DFT results

Sc<sub>2</sub>InSn<sub>2</sub> in #127 by r2SCAN meta-GGA -> interband ε<sub>2</sub> at 3 eV 16, interband ε<sub>2</sub> at 5 eV 8.7